amorphous InGaZnO₄, Ga atom (neighbours O at 1.81, 1.81, 1.84 and 1.87 Å; nearest metal Zn at 2.98 Å; 5.05 Å from the defect) at an O vacancy holding one H (charge 0; as H on metal; the missing O was bonded to 1 In, 1 Ga and 2 Zn; nearest metals Ga at 2.0 Å, Zn at 2.2 Å, In at 2.3 Å, Zn at 2.4 Å and In at 3.5 Å) by HSE06 on r2SCAN geometries (remark: a learned potential made the glass; it may ionize in a larger cell; this form is never the stable one in HSE06) → net s spin on the atom (in its PAW sphere) 0.005 electrons, net p spin on the atom (in its PAW sphere) 0.003 electrons, net d spin on the atom (in its PAW sphere) 0.001 electrons
a-SiO₂-coated a-InGaZnO₄, Si atom (bonded to 4 O at 1.59 to 1.65 Å; 2.5 Å from the defect's centre; 2.6 Å into the amorphous SiO2 from the interface) at interstitial O (charge 0; 1.6 Å into the amorphous SiO2 from the interface) in a stack by r2SCAN ΔSCF on HSE06 geometries (remark: atoms' shifts narrowly missed their lab check; one small model of the interface; the frozen core made Si's shifts 12% too large in test molecules) → core-level Si 2p binding-energy shift (relative to the mean line inside the amorphous SiO2 without the defect) 0.14 eV
monoclinic HfO2 (space group P21/c), Ba on Hf's site next to Ba on Hf's site, charge -1, spin 1/2, about C1 symmetry, nucleus: Hf with 7 O at 2.03 to 2.23 Å, 6.57 Å from the atom with the most spin by r2SCAN on HSE06 geometries (remark: this charge is never the stable one; the isotropic part lacks core polarization) → isotropic ¹⁷⁷Hf hyperfine coupling a 3.78 MHz, axial ¹⁷⁷Hf hyperfine coupling b (A∥ = a + 2b) 0.28 MHz
anatase TiO₂ co-doped with 1 Sc and 1 Sb on Ti sites per 16 formula units, zero-stress geometry in Pm, lowest-energy atomic arrangement found, directions of the perfect anatase cell, taking a ≤ b by r2SCAN+rVV10 (remark: this method missed its lab check) → soft-mode frequency along a 60 cm-1, soft-mode frequency along b 248 cm-1, soft-mode frequency along c 322 cm-1, soft-mode share of the ionic permittivity along a 0.14, soft-mode share of the ionic permittivity along b 0.55, soft-mode share of the ionic permittivity along c 0.29
single-layer WS₂ on top of polar single-layer α-In₂Se₃, √7×√7 on 2×2 cells, rotated by 19°, the polar layer strained to fit, the polar layer's dipole away from WS2, which lies on its sixfold side by rev-vdW-DF2 (remark: not checked against measurements) → electrostatic potential step (vacuum above minus below) -0.907 V
VSi2 (space group P6222), interstitial He, under 1 bar of He, if no compound forms by r2SCAN meta-GGA (remark: not checked against measurements) → log10 of the solubility in He atoms per host atom (100 °C) -77.9, log10 of the solubility in He atoms per host atom (400 °C) -46.0, log10 of the solubility in He atoms per host atom (800 °C) -31.1
fluorinated wurtzite ZnO(10-10), with 11.9 F per nm², C atom (bonded to 3 H and C; one of 2 alike) of intact adsorbed iPrOH, coverage 0.75 per nm² by PBEsol ΔSCF on r2SCAN+rVV10 geometries (remark: not checked against measurements; the surface is metastable, as it has a lower form; a bond of the surface opens) → core-level C 1s binding-energy shift (relative to C bonded to 3 H and C in gaseous iPrOH, a mean over 2 such atoms) 0.27 eV
AlN, Mn on the Al site (Mn_Al), μ_tot(q = +2) = 2 μB, μ_tot(q = +1) = 3 μB by HISS (remark: such values missed their lab check) → emission width at 0 K (electron capture at charge +2) 0.68 eV
Si(001)/SiO₂/HfO₂ structure with lanthanum incorporated in the gate dielectric, added F atom (bonded to 1 Si at 1.60 Å; 0.7 Å into the amorphous SiO2 from the Si/SiO2 interface at the channel's upper face) at a Si dangling bond (backed by two Si and one O) with added F (charge 0; 0.1 Å into the amorphous SiO2 from the Si/SiO2 interface at the channel's upper face) in a stack by r2SCAN ΔSCF on HSE06 geometries (remark: atoms' shifts narrowly missed their lab check; one small model of the interface) → core-level F 1s binding energy (from the valence band maximum of Si, calibrated to one measured line) 685.65 eV
pristine C54 TiSi₂(001), surface Ti atom (bonded to 8 Si, and to Cl and P of the adsorbate; 0.1 Å above the adsorbate-free surface's top heavy atom) beside reacted PCl3 (split into P (on Si and Ti) and 3 × Cl (on Ti)), adsorbed at an areal density of 0.64/nm² by RPBE ΔSCF on r2SCAN+rVV10 geometries (remark: its lab check passed, but had no case like this; the thin slab distorts; the surface is metastable, as it has a lower form; its calibration, in a metal, may not carry over; other products may be lower) → core-level Ti 2p3/2 binding energy (from the Fermi level, calibrated to one measured line) 454.29 eV
decomposition of surface-bound Ir(CH₂CHCH₂)(CO)₃ to surface-bound Ir(CH₂CCH₂)(CO)₃ and H on Ir(111) with 7.4 coadsorbed O atoms per nm², 1.61 nm² surface supercell by harmonic transition-state theory on optB88-vdW//rev-vdW-DF2 (remark: the same calculation in rev-vdW-DF2 missed its lab check on clean surfaces' barriers; the barrier may be far too high, as the path may not begin at the reactant's lowest pose; may be too fast, as any rise to the separated fragments isn't counted) → log10 of the reaction probability per collision from the gas (300 °C, if the layer doesn't block it) 0.0
a-InZnO (In:Zn = 2:1), O atom (of a hydroxyl; neighbours In at 2.21 Å (which has 6 O), In at 2.27 Å (5 O); H at 0.970 Å; 0.97 Å from the defect) at interstitial H (charge -1; as a hydroxyl; nearest metals Zn at 2.3 Å, In at 2.5 Å, In at 2.7 Å, In at 2.8 Å and In at 2.9 Å) by r2SCAN ΔSCF (remark: a learned potential made the glass; it may ionize in a larger cell; metals trap two of the electrons, and in HSE06 such forms are almost never as stable as charge +1; without the cell's charged background, about 0.2 eV higher per unit of positive charge) → core-level O 1s binding-energy shift (relative to its element's mean in the defect-free film) 1.10 eV
amorphous In-Ga-Zn oxide (In:Ga:Zn = 1:3:6), 7 In atoms, defect-free, quenched sample 7 by r2SCAN with semicore states (remark: such values missed their lab check, which had only other elements; a learned potential made the glass) → mean size of the quadrupole coupling C_Q of ¹¹⁵In (over all) 199 MHz, mean size of the quadrupole coupling C_Q of ¹¹⁵In (over the 4 bonded to 5 O) 174 MHz
adsorbed SiHCl₂ on Si-terminated NiSi₂(111) carrying 15.6 pre-adsorbed Ni per nm², 1.15 nm² surface supercell by r2SCAN+rVV10//rev-vdW-DF2 (remark: the same calculation in rev-vdW-DF2 missed its lab check on clean surfaces) → formation energy (against HCl(g), SiH4(g) and H2(g)) -3.87 eV, change in adsorption energy from the clean surface (positive if weaker) -1.30 eV
bare (101̄0) face of GaN, Cl atom (bonded to Zr, and to Ga of the surface; one of 4 alike) of intact adsorbed ZrCl4, adsorbed at an areal density of 1.01/nm² by r2SCAN ΔSCF on r2SCAN+rVV10 geometries (remark: its lab check passed, but had no case like this) → core-level Cl 2p3/2 binding energy (from the vacuum level of the adsorbate-free surface, calibrated to one measured line) 204.12 eV
N substituting for O near the SiO₂/Al₀.₂₅Ga₀.₇₅N interfaces on both polar faces, 2.5 Å into amorphous SiO₂ from interface 2 (N face, (0001̄), of Al₀.₂₅Ga₀.₇₅N), site bonded to 2 Si by HSE06 hybrid DFT (remark: one site in one model; this method missed its lab check) → transition level above valence band of amorphous SiO2 (0/-1) 3.22 eV, transition level below conduction band of amorphous SiO2 (0/-1) 4.25 eV